Computed values

compound	system	method	remark	ideal coercive field from the steepest point of the switching energy profile, forward [MV/cm]	intrinsic coercive field from the maximum slope of the switching path, backward [MV/cm]
polar Pca2₁ phase of Hf0.5Zr0.5O2 with 12.5 cat.% Ti	(111)-oriented film at -2% epitaxial strain, biaxial, one Hf14Zr14Ti4O64 special quasirandom structure, uniform switching through the Pbcm phase, oxygen ions passing through the cation planes	PBEsol	the same calculation in r2SCAN+rVV10 missed its lab check; real films switch at far lower fields	13.4	12.9